Calculated properties

| Formula | Symmetry | System | Method | Remark | Result |
|---|---|---|---|---|---|
| indium gallium zinc oxide | R3m, rhombohedral | iron-for-zinc substitution (Fe<sub>Zn</sub>), ordered structure, charge state +2, 4 unpaired electrons, phonon-carrier scattering neglected, directionally averaged | r2SCAN + T-matrix and Boltzmann transport | this method missed its lab check on dopants that give free carriers; the defect's scattering is probably a little low; leaves out scattering by the defect's spin or reorientation; the real, disordered material conducts heat much less well | lattice thermal conductivity at 300 K (1e17 defects/cm³) 24.8 W/(m K); lattice thermal conductivity at 300 K (1e18 defects/cm³) 24.7 W/(m K); lattice thermal conductivity at 300 K (1e19 defects/cm³) 24.2 W/(m K); lattice thermal conductivity at 300 K (1e20 defects/cm³) 20.9 W/(m K); lattice thermal conductivity at 300 K (1e21 defects/cm³) 12.6 W/(m K) |
| non-crystalline HfO<sub>2</sub> with 6.7 surface OH groups per square nanometer | - | reaction O-[C3H9Si]* + Ru(EtCp)2 → O-Ru(EtCp)* + [C3H9Si]EtCp (Ru(EtCp)2 = bis(ethylcyclopentadienyl)ruthenium) at a full inhibitor layer of (dimethylamino)trimethylsilane (bound by SiMe3(NMe2) + H* → SiC3H9* + C2H7N; 2.5 per nm²), less one molecule per cell,, 1.19 nm² surface unit cell, gas-phase pressure of 10 Pa | transition-state theory on HSE06-D3(BJ)//r2SCAN+rVV10 | not checked against measurements; a higher saddle may lie on the way; an unconfirmed saddle; one patch of a glass that a learned potential made; with estimated vibrations | log10 of the net rate per site in s⁻¹, ignoring competing reactions (150 °C) -44.9; log10 of the net rate per site in s⁻¹, ignoring competing reactions (250 °C) -36.6; log10 of the net rate per site in s⁻¹, ignoring competing reactions (350 °C) -31.0 |
| 5-atom Ta nanocluster on the CH<sub>3</sub>-capped Si(111) surface, one CH<sub>3</sub> per top Si atom | - | most favorable adsorption geometry found, cluster unreacted with the surface | rev-vdW-DF2 | the same calculation in r2SCAN+rVV10 missed its lab check; may include a change of the surface itself; rests on an intact structure that is metastable against reacting with the surface | binding energy per atom against isolated adatoms (positive if bound) 4.71 eV; energy to detach one atom as an isolated adatom 6.11 eV |
| α-cristobalite SiO<sub>2</sub>(101) with a single-silanol density of 4.9 nm⁻² | - | band of the bend of OH bonded to Hf and Si (mixed with the Si-O stretch of O bonded to Hf and Si; 2 modes per cell) at the reacting site after the step O-HfCl3* + NH3 → O-HfCl2(NH2)* + HCl (earlier: HfCl4 binds at O-H and loses Cl as HCl), 1.6 nm² per periodic cell | PBEsol | not checked against measurements; the product may have lower forms; rough, from few k-points | infrared intensity (per cell, summed over both in-plane directions) 440 km/mol |
| Al_1 on Mo(100) | - | - | PBEsol | - | distance to the nearest Mo atom (at the easiest hop's saddle) 2.50 Å; height above the clean surface's outermost atom (at the easiest hop's saddle) 1.14 Å; Bader charge (at the easiest hop's saddle) 0.68 e; magnitude of its Hirshfeld spin moment (at the easiest hop's saddle) 0.00 μB |
| Pca21-phase HfO<sub>2</sub> with tin on 3.12% of its cation sites and charge-uncompensated vacancies on 1.56% of its O sites | - | σ = 0, one Hf<sub>31</sub>SnO<sub>63</sub> SQS supercell, coherent polarization reversal with polar/spacer layer exchange | PBEsol | the same calculation in r2SCAN+rVV10 missed its lab check; another path to the same state is lower; real films switch at far lower fields | intrinsic coercive field from the path's steepest slope (forward) 15.7 MV/cm; intrinsic coercive field from the path's steepest slope (backward) 13.4 MV/cm |
| amorphous In-Ga-Zn oxide (In:Ga:Zn = 1:2:1) | - | Ga atom (neighbours O at 1.80, 1.88, 1.88 and 1.89 Å; nearest metal Ga at 2.90 Å; 2.35 Å from the defect) at an O vacancy holding two H (charge +1; as H2; the missing O was bonded to 2 In, 1 Ga and 1 Zn; nearest metals Zn at 2.3 Å, In at 2.3 Å, In at 2.5 Å, Ga at 2.5 Å and In at 3.3 Å) | LAK on r2SCAN geometries | a learned potential made the glass; this form is never the stable one in HSE06 | net s spin on the atom (in its PAW sphere) 0.002 electrons; net p spin on the atom (in its PAW sphere) 0.002 electrons; net d spin on the atom (in its PAW sphere) 0.004 electrons |
| bare β-Si3N4(0001) | - | C atom (bonded to H and 2 C, and to Si of the surface) of intact adsorbed acetylacetone (enol), coverage 0.67 per nm² | r2SCAN+rVV10 | the surface is metastable, as it has a lower form; at best metastable, as a reacted form is lower | bond length C-H 1.09 Å; shortest bond length C-C 1.45 Å; longest bond length C-C 1.56 Å; bond length C-Si (to the surface) 2.00 Å; height above the adsorbate-free surface's top heavy atom 1.3 Å |
| monoclinic zirconium dioxide | - | arsenic interstitial (As<sub>i</sub>), at the energy minimum of the migration path | PBEsol | not checked against measurements | lowest principal value of the elastic dipole (positive if it expands the crystal) (charge -1, Fermi level at the valence band top) 8.6 eV; middle principal value of the elastic dipole (positive if it expands the crystal) (charge -1, Fermi level at the valence band top) 16.3 eV; highest principal value of the elastic dipole (positive if it expands the crystal) (charge -1, Fermi level at the valence band top) 25.9 eV |
| cluster of 4 Rh atoms on the clean (100) surface of distorted cubic TaN | - | lowest-energy flat-lying configuration | PBEsol | a soft, vacancy-free slab, unlike the real crystal | shortest Rh-Rh distance within the cluster 2.56 Å; shortest distance to a surface N atom 2.07 Å; net Bader charge on the cluster -1.42 e; net Hirshfeld spin moment on the cluster 0.0 μB; adhesion energy against the free cluster frozen in this shape (positive if bound) 12.22 eV |
| SiH<sub>3</sub>SiH<sub>2</sub>(ads) on CoSi<sub>2</sub>(111) (Si-term., 5.4 SiCl/nm² preadsorbed) | - | slab cell with a surface area of 1.12 nm² | RPBE//rev-vdW-DF2 | the same calculation in rev-vdW-DF2 missed its lab check on clean surfaces; a bond is so stretched that an adsorbate may be little more than its pieces | change in adsorption energy from the clean surface (positive if weaker) 0.79 eV |
| Sc+V co-substituted ZrO<sub>2</sub> with the tetragonal P42/nmc structure (cation-site fractions: 9.38% Sc, 9.38% V) | - | fully relaxed Zr<sub>26</sub>Sc<sub>3</sub>V<sub>3</sub>O<sub>64</sub> supercell, one special quasi-random structure | r2SCAN+rVV10 | - | volume per cation site 33.44 Å³ |